KWO3 (Pm-3m) by PBEsol => N(E) within ~0.4 eV of EF 0.197 states/eV per atom
SrPtAs (P63/mmc), Ca substituting for Sr, 25% Ca by PBE (remark: doubtful) => N(E) within ~0.4 eV of EF 0.557 states/eV per atom
Hf4C3N (Pm-3m) by SCAN => N(E) within ~0.4 eV of EF 0.161 states/eV per atom, HfN–HfC mixing energy (Fm-3m endmembers as reference) -63.96 meV per atom
trigonal WMo3N4 (P-3m1) by RPBE => N(E) within ~0.4 eV of EF 0.425 states/eV per atom
hexagonal YbC6 (P6_3/mmc), neutral N_i center, simulation box of 56 atoms by PBEsol (remark: doubtful) => N(E) within ~0.4 eV of EF 0.361 states/eV per atom
orthorhombic Nb2WMoS8 (Pmm2), Ga_Nb center (site 1 of 2), site fraction 1/8 by GFN1-xTB (tight binding) => N(E) within ~0.4 eV of EF 0.601 states/eV per atom
monoclinic W2GeSi3 (Cm) by vdW-DF-cx => N(E) within ~0.4 eV of EF 0.152 states/eV per atom
monoclinic HfTiSi4 (P2/c) by PBE => N(E) within ~0.4 eV of EF 0.320 states/eV per atom
Zr3CN (R3c), neutral Zr vacancy, 30-atom cell by LDA => N(E) within ~0.4 eV of EF 0.609 states/eV per atom
C15 CaPt2 (Fd-3m), Au_Pt center, dopant: Au, 6.25% by r²SCAN => N(E) within ~0.4 eV of EF 0.561 states/eV per atom
tetragonal CdZnO2 (P4/mmm), neutral V_O center (next to 4 Cd and 2 Zn), simulation box of 32 atoms by PBEsol (remark: doubtful: the average over energy may be far from the value at the Fermi level itself, and can even change the other way) => N(E) within ~0.4 eV of EF 0.030 states/eV per atom
tetragonal CuZnAl4 (I422) by RPBE => N(E) within ~0.4 eV of EF 0.272 states/eV per atom